Simulation summary

La1 P1 Pd1 in P6_3/mmc, no. 194; DFT-PBEsol; C33: 139.7 GPa; C44: 44.00 GPa; Hill-averaged Poisson ratio: 0.314; polycrystalline longitudinal sound velocity: 4.887 km/s; shear sound speed (polycrystalline): 2.546 km/s; Debye temperature (elastic): 310.4 K
Al4 Cu1 Rh3 in P4/mmm, no. 123; DFT-r2SCAN; C33: 280.6 GPa; C44: 122.1 GPa; Hill-averaged Poisson ratio: 0.268; polycrystalline longitudinal sound velocity: 6.606 km/s; shear sound speed (polycrystalline): 3.717 km/s; Debye temperature (elastic): 521.8 K
Mn5 Pt1 in P-62m, no. 189, at the lattice parameters of Mn5Ni; DFT-PBEsol; C33: 776.6 GPa; C44: 202.8 GPa; Hill-averaged Poisson ratio: 0.303; polycrystalline longitudinal sound velocity: 7.434 km/s; shear sound speed (polycrystalline): 3.953 km/s; Debye temperature (elastic): 605.1 K
Po1 Y1 in P6_3/mmc, no. 194; N12; C33: 86.47 GPa; C44: 34.76 GPa; Hill-averaged Poisson ratio: 0.305; polycrystalline longitudinal sound velocity: 3.293 km/s; shear sound speed (polycrystalline): 1.744 km/s; Debye temperature (elastic): 185.3 K
Ba2 Co1 N1 Pt1 in P4/mmm, no. 123; DFT-HSE06 (remark: not the ground state; doubtful); C33: 248.9 GPa; C44: 13.70 GPa; Hill-averaged Poisson ratio: 0.320; polycrystalline longitudinal sound velocity: 3.710 km/s; shear sound speed (polycrystalline): 1.908 km/s; Debye temperature (elastic): 225.2 K
Al2 Te3 in I4_1md, no. 109; DFT-HSE06; C33: 31.61 GPa; C44: 14.23 GPa; Hill-averaged Poisson ratio: 0.244; polycrystalline longitudinal sound velocity: 3.002 km/s; shear sound speed (polycrystalline): 1.747 km/s; Debye temperature (elastic): 175.0 K
Al1 Br4 Cu1 in I-4, no. 82; DFT-HSE06; C33: 16.39 GPa; C44: 8.22 GPa; Hill-averaged Poisson ratio: 0.188; polycrystalline longitudinal sound velocity: 1.962 km/s; shear sound speed (polycrystalline): 1.216 km/s; Debye temperature (elastic): 125.8 K
Nb1 Se1 Si1 in P4/nmm, no. 129; rev-vdW-DF2; C33: 49.99 GPa; C44: 17.05 GPa; Hill-averaged Poisson ratio: 0.234
Ta2W3Nb2 in R-3m; DFT-PBEsol; C33: 316.0 GPa; C44: 79.27 GPa; Hill-averaged Poisson ratio: 0.371; polycrystalline longitudinal sound velocity: 4.650 km/s; shear sound speed (polycrystalline): 2.105 km/s; Debye temperature (elastic): 277.1 K
MgPd5Zn2 in I4/mmm; DFT-r2SCAN; C33: 170.9 GPa; C44: 87.07 GPa; Hill-averaged Poisson ratio: 0.340; polycrystalline longitudinal sound velocity: 4.743 km/s; shear sound speed (polycrystalline): 2.335 km/s; Debye temperature (elastic): 319.5 K
Mo1 Nb1 Ni2 Ti4 in P4/mmm, no. 123; DFT-r2SCAN; C33: 248.0 GPa; C44: 50.78 GPa; Hill-averaged Poisson ratio: 0.359; polycrystalline longitudinal sound velocity: 5.722 km/s; shear sound speed (polycrystalline): 2.685 km/s; Debye temperature (elastic): 365.6 K
ordered TaSb0.5As0.25P0.25 in P-3m1, no. 164, at the lattice parameters of Hf4Sb2AsP; DFT-r2SCAN; C33: 133.9 GPa; C44: 51.17 GPa; Hill-averaged Poisson ratio: 0.339; polycrystalline longitudinal sound velocity: 3.637 km/s; shear sound speed (polycrystalline): 1.795 km/s; Debye temperature (elastic): 217.1 K
Bi2 O1 Sr5 Te1 in P4/mmm, no. 123, at the lattice parameters of Sr5Bi2OSe; DFT-PBEsol; C33: 92.80 GPa; C44: 16.36 GPa; Hill-averaged Poisson ratio: 0.266; polycrystalline longitudinal sound velocity: 3.671 km/s; shear sound speed (polycrystalline): 2.072 km/s; Debye temperature (elastic): 217.8 K
In1 N1 Ni2 Sc1 in P4/mmm, no. 123; DFT-r2SCAN; C33: 354.0 GPa; C44: 36.46 GPa; Hill-averaged Poisson ratio: 0.329; polycrystalline longitudinal sound velocity: 5.568 km/s; shear sound speed (polycrystalline): 2.812 km/s; Debye temperature (elastic): 393.2 K
NaLi2Rh3Se6 in R-3; DFT-PBEsol; C33: 66.64 GPa; C44: 26.00 GPa; Hill-averaged Poisson ratio: 0.279; polycrystalline longitudinal sound velocity: 4.108 km/s; shear sound speed (polycrystalline): 2.274 km/s; Debye temperature (elastic): 284.8 K
F1 O1 Sc1 in R-3m, no. 166; DFT-HSE06; C33: 167.9 GPa; C44: 107.9 GPa; Hill-averaged Poisson ratio: 0.316; polycrystalline longitudinal sound velocity: 7.713 km/s; shear sound speed (polycrystalline): 4.004 km/s; Debye temperature (elastic): 602.9 K
C1 Pb1 Y2 in P6_3/mmc, no. 194; DFT-PBEsol; C33: 147.7 GPa; C44: 43.25 GPa; Hill-averaged Poisson ratio: 0.245; polycrystalline longitudinal sound velocity: 4.427 km/s; shear sound speed (polycrystalline): 2.574 km/s; Debye temperature (elastic): 302.1 K
C1 Ga1 Nb1 Zr1 in P-6m2, no. 187; DFT-r2SCAN; C33: 261.7 GPa; C44: 117.4 GPa; Hill-averaged Poisson ratio: 0.245; polycrystalline longitudinal sound velocity: 6.471 km/s; shear sound speed (polycrystalline): 3.759 km/s; Debye temperature (elastic): 497.4 K
LiBa2CuAs2 in P-6m2; DFT-PBEsol; C33: 75.53 GPa; C44: 33.05 GPa; Hill-averaged Poisson ratio: 0.222; polycrystalline longitudinal sound velocity: 4.112 km/s; shear sound speed (polycrystalline): 2.459 km/s; Debye temperature (elastic): 276.6 K
Fe2IrB3 in R32; DFT-HSE06; C33: 751.3 GPa; C44: 227.4 GPa; Hill-averaged Poisson ratio: 0.294; polycrystalline longitudinal sound velocity: 7.141 km/s; shear sound speed (polycrystalline): 3.858 km/s; Debye temperature (elastic): 621.6 K
FeGa6Ge2 in P-62m, on the lattice of FeAl6Ge2; DFT-r2SCAN; C33: 162.9 GPa; C44: 35.80 GPa; Hill-averaged Poisson ratio: 0.333; polycrystalline longitudinal sound velocity: 4.613 km/s; shear sound speed (polycrystalline): 2.307 km/s; Debye temperature (elastic): 307.1 K
CsKOsO4 in I-4, on the lattice of CsRbOsO4; DFT-r2SCAN; C33: 16.74 GPa; C44: 2.08 GPa; Hill-averaged Poisson ratio: 0.362; polycrystalline longitudinal sound velocity: 2.183 km/s; shear sound speed (polycrystalline): 1.014 km/s; Debye temperature (elastic): 113.5 K
Co2 Sb1 Zr1 in P6_3/mmc, no. 194; DFT-r2SCAN; C33: 254.6 GPa; C44: 82.91 GPa; Hill-averaged Poisson ratio: 0.294; polycrystalline longitudinal sound velocity: 5.696 km/s; shear sound speed (polycrystalline): 3.074 km/s; Debye temperature (elastic): 409.9 K
Li1 Sb1 Se2 in R-3m, no. 166, at the lattice parameters of InSbSe2; DFT-PBEsol; C33: 30.93 GPa; C44: 5.43 GPa; Hill-averaged Poisson ratio: 0.243; polycrystalline longitudinal sound velocity: 2.780 km/s; shear sound speed (polycrystalline): 1.619 km/s; Debye temperature (elastic): 180.2 K
Al2 Ba1 Ge1 O6 in R-3, no. 148; DFT-r2SCAN; C33: 216.4 GPa; C44: 22.57 GPa; Hill-averaged Poisson ratio: 0.293
Au1 Cs5 O2 Se1 in P4/mmm, no. 123; DFT-r2SCAN; C33: 48.87 GPa; C44: 5.86 GPa; Hill-averaged Poisson ratio: 0.325; polycrystalline longitudinal sound velocity: 2.628 km/s; shear sound speed (polycrystalline): 1.338 km/s; Debye temperature (elastic): 133.1 K
Nb10 Si7 in P-31m, no. 162; DFT-PBEsol; C33: 368.9 GPa; C44: 101.0 GPa; Hill-averaged Poisson ratio: 0.256; polycrystalline longitudinal sound velocity: 7.146 km/s; shear sound speed (polycrystalline): 4.092 km/s; Debye temperature (elastic): 540.5 K
As1 C2 Mg1 Ta4 in P-6m2, no. 187; DFT-PBEsol; C33: 260.3 GPa; C44: 121.1 GPa; Hill-averaged Poisson ratio: 0.232; polycrystalline longitudinal sound velocity: 5.099 km/s; shear sound speed (polycrystalline): 3.012 km/s; Debye temperature (elastic): 405.2 K
C2 Ge1 Se1 Zr4 in P-6m2, no. 187; DFT-PBEsol; C33: 291.4 GPa; C44: 126.4 GPa; Hill-averaged Poisson ratio: 0.228; polycrystalline longitudinal sound velocity: 6.544 km/s; shear sound speed (polycrystalline): 3.883 km/s; Debye temperature (elastic): 507.2 K
YInF6 in R-3; DFT-PBEsol; C33: 34.67 GPa; C44: 37.80 GPa; Hill-averaged Poisson ratio: -0.526; polycrystalline longitudinal sound velocity: 2.623 km/s; shear sound speed (polycrystalline): 2.151 km/s; Debye temperature (elastic): 255.2 K
Ag1 Cl6 Rb1 Si1 in P312, no. 149; DFT-PBEsol; C33: 16.22 GPa; C44: 6.58 GPa
Sc4AuAg2Al in R-3m, on the lattice of Sc4AuAg2In; DFT-PBEsol; C33: 157.2 GPa; C44: 29.96 GPa; Hill-averaged Poisson ratio: 0.326; polycrystalline longitudinal sound velocity: 4.416 km/s; shear sound speed (polycrystalline): 2.244 km/s; Debye temperature (elastic): 276.8 K